Within r²SCAN+rVV10, NbW3Se5Te3 in P3m1 is found to have a unit cell dimension a of 3.394 angstrom and a lattice parameter c of 27.37 angstrom. Within TASK, N_{O} (site 1 of 6) in monoclinic NKN in Pm (1 in every 24 substituted) is found to have a net spin magnetisation per cell of 0.996 μ_B and a largest on-site spin moment of 0.607 μ_B. Within PBEsol, the (100) surface of Sr8Ag in I4/mmm (6.8 Å film) is found to have a D(E) averaged from about 0.2 eV below to about 0.2 eV above E_F of 1.275 states/eV per atom. Al substituting for Ga in YPd5Ga in P4/mmm (1 in 4) was studied in r2SCAN, where its unit cell dimension a equals 4.084 angstrom, its lattice parameter c equals 7.061 angstrom, its average nearest-neighbor distance at the 8-coordinate dopant site equals 2.506 angstrom and its volume change per atom equals -0.105 %. Within HSE06, neutral Pd_{Sc} (14-fold site) in tetragonal Sc3PdAg2 in P4/mmm (24-atom cell, μ_i = μ_i(pure element)) (remark: doubtful: it includes the strain energy of another functional's geometry) is found to have a formation energy of 0.01 eV. Within r2SCAN, monoclinic Co5Ni3Si4 in Pm is found to have a D(E) averaged from about 0.4 eV below to about 0.4 eV above E_F of 0.765 states/eV per atom. Within r2SCAN, Ge_{Sb} (site 4 of 7) in monoclinic InGa5AlSb7 in Cm (1 in every 21 substituted) is found to have a theoretical widest gap in the density of states around E_F of 0.231 eV and a theoretical energy separation between the highest filled and lowest empty states of 0.000 eV. Within PBEsol, Fe_{Si} in cubic monocalcium silicate perovskite (1 in every 8 substituted) (remark: doubtful: the cell isn't fully relaxed) is found to have a substitution energy E_sub of 5.46 eV. Neutral Cu_{Pd} in orthorhombic PdCuGaO4 in Imma (28-atom cell, μ_i = μ_i(pure element)) was studied in MS-B86bl (remark: doubtful: it includes the strain energy of another functional's geometry), where its formation energy equals -0.26 eV. orthorhombic SrPtSbAs in Amm2 was studied in BEEF-vdW (remark: doubtful: it includes the strain energy of another functional's geometry), where its enthalpy of mixing ΔH_mix from the Cmcm end members SrPtAs2 and SrPtSb2 equals 16.12 meV per atom. Within mBEEF, the (110) surface of Y3ScAg2 in P4/mmm (10.0 Å film) (remark: doubtful: it includes the strain energy of another functional's geometry) is found to have a specific surface energy of 0.94 J/m². tetragonal copper(I) tetrathiophosphate in I-42m was studied in GW (G0W0@r²SCAN), where its theoretical widest gap in the density of states around E_F equals 1.806 eV and its theoretical energy separation between the highest filled and lowest empty states equals 1.806 eV. Within r²SCAN+D3(BJ), neutral V_{Se} (site 1 of 3) in monoclinic Hf4ZrSe10 in C2/m (45-atom cell, μ_i = μ_i(pure element)) (remark: doubtful) is found to have a formation energy of 3.59 eV. Within LDA, a (101) slab of tetragonal Pb2SSe in P4/nmm (12.3 Å thick film) (remark: doubtful: it includes the strain energy of another functional's geometry) is found to have a specific surface energy of 0.51 J/m². The (010) surface of Mg2ZnSi in Amm2 (9.7 Å film) was studied in MS-PBEl (remark: doubtful: it includes the strain energy of another functional's geometry), where its specific surface energy equals 0.91 J/m². rhombohedral SrCaY4S8 in R3m was studied in B1WC, where its theoretical widest gap in the density of states around E_F equals 3.468 eV and its theoretical energy separation between the highest filled and lowest empty states equals 3.468 eV.